Computed values

Compound; Space group; System; Functional; Remark; Result
methylated a-SiO2 slab modeling SiOCH, bearing 2.8 Si-CH3 groups and 1.4 OH groups per nm²; -; reaction Ru(tmm)(CO)3 → Ru(tmm)(CO)2* + CO (Ru(tmm)(CO)3 = tricarbonyl(trimethylenemethane)ruthenium), surface cell area 1.45 nm², p = 10 Pa; transition-state theory on rev-vdW-DF2//r2SCAN+rVV10; "this method missed its lab check on sticking probabilities; one patch of a glass that a learned potential made; the slab may have a lower form; with estimated vibrations"; log10(k/s⁻¹) from the adsorbed state at 250 °C -3.7
unsupported (110) nanosheet comprising 3 cationic layers of c-HfO2 (Fm-3m); -; clean surface, symmetry-constrained; HSE06 on r2SCAN+rVV10 geometries; "not checked against measurements; keeps its phase only while its symmetry is held; the k-mesh can miss a band edge"; "energy from the valence band maximum to the vacuum level (average of both surfaces) 5.04 eV; electron affinity referenced to the mean vacuum level of the two surfaces 1.52 eV; calculated band gap E_g (counting any surface states) 3.52 eV"
amorphous InGaZnO4 of low density (5.24 g/cm³); -; "Zn atom (neighbours O at 1.86, 1.90 and 2.11 Å; nearest metal Ga at 2.75 Å; 2.11 Å from the defect) at an O vacancy (charge +1; the missing O was bonded to 2 Ga and 1 Zn; nearest metals Ga at 1.8 Å, Ga at 1.8 Å, Zn at 2.1 Å, Zn at 2.9 Å and Zn at 3.6 Å)"; LAK on r2SCAN geometries; "not checked against measurements; a learned potential made the glass; the structure isn't a minimum in HSE06; the isotropic part lacks core polarization; this form is never the stable one in HSE06"; "isotropic value of the ⁶⁷Zn hyperfine A tensor 8.7 MHz; smallest-magnitude principal value of the ⁶⁷Zn hyperfine tensor -1.4 MHz; intermediate-magnitude principal component of the zinc-67 hyperfine interaction 3.5 MHz; ⁶⁷Zn HFC tensor principal value of greatest magnitude 23.9 MHz"
RhAl(110), Al/Rh-terminated: CCCC* → 2 C2*; -; -; harmonic transition-state theory on RPBE//rev-vdW-DF2; -; "log₁₀ of the forward rate constant k_f (s⁻¹) at 200 °C -1.2; log₁₀ of the forward rate constant k_f (s⁻¹) at 300 °C 1.3; log₁₀ of the forward rate constant k_f (s⁻¹) at 400 °C 3.0; log10(k_rev/s⁻¹) at 300 °C, per site at unit coverages -2.0"
perovskite-structured LaScO3; -; P21/m film in (001) orientation, strained -3% along both in-plane directions; DFT-PBEsol; not checked against measurements; "softest optical mode frequency at Γ (20 atoms per cell, LO-TO splitting not included) 90 1/cm; highest optical phonon frequency at q = 0 (20-atom cell, no non-analytical correction) 704 1/cm"
aqueous complexation reaction [Cu(H2O)4]⁺ + I⁻ = [CuI(H2O)3]⁰ + H2O; -; -; PBE0-D3(BJ)/SMD//B3LYP-D4 with no outer waters; "the same calculation in ωB97M-V/SMD missed its lab check; the method's mean absolute error on like measurements is 8.8 log units"; log K for binding at 25 °C 10.1
bare Cu(111) slab; -; "reaction C4H9S* → C4H8 + SH* at a full inhibitor layer of butanethiol (bound by BuSH → C4H9S* + ½ H2; 6.1 per nm²), 1.48 nm² surface unit cell"; rev-vdW-DF2//r2SCAN+rVV10; r2SCAN+rVV10 missed its lab check on layers' densities and losses; energy change of reaction, with the gaseous product released from the surface 1.31 eV
pristine (100) surface of TiN; -; "reaction Ru(chd)(CO)3 → C9H7O3Ru* + H* (by C-H scission, on the surface's metal atoms; Ru(chd)(CO)3 = tricarbonyl(1,3-cyclohexadiene)ruthenium) at a full inhibitor layer of acetylacetone (enol) (bound by Hacac → C5H7O2* + ½ H2; 3.4 per nm²), less one molecule per cell,, 1.78 nm² surface unit cell"; rev-vdW-DF2//r2SCAN+rVV10; "not checked against measurements; from a constrained structure, not a true saddle; its electronic state is in doubt"; activation barrier from the adsorbed state 2.32 eV
hexagonal elemental ruthenium; P63/mmc, no. 194; -; RPBE on rescaled r2SCAN geometries; not checked against measurements; bulk ballistic G/A along [1-100] (T = 300 K) 1.38 ×10¹⁵ S/m²
bare α-Al2O3(0001) slab; -; ordered monolayer of the sulfonic acid C12H26O3S (R-SO3H → RSO3* + H*, R = dodecyl, H* on a surface anion), molecular coverage 3.41 nm⁻², 2 per periodic cell; optB88-vdW on rev-vdW-DF2 geometries; "this kind of calculation missed its lab check; such changes were mostly too negative"; ΔΦ (vacuum level shift, no band bending) -0.13 eV
orthorhombic titanium disilicide; Cmcm, no. 63; interstitial O, lowest-energy site, O coordinated by 2 Si and 2 Ti, O from H2O with H2 as by-product; r2SCAN+rVV10 on rescaled r2SCAN geometries; not checked against measurements; "solution energy E_sol excluding zero-point energy 1.73 eV; dissolution energy with r2SCAN zero-point correction 1.52 eV"
the gas-phase reaction CH2NH → HCN + H2; -; -; r2SCAN-D4//PBE0-D3(BJ); not checked against measurements; ΔH_rxn at 298 K 58.5 kJ/mol